Simulation summary

Crystal  Symmetry  Theory  Zr 4d electron count per atom (filled states)  Centroid of the occupied Zr 4d PDOS (E$_F$ = 0) [eV]
MgZr2  R-3m  r²SCAN  3.2  -1.50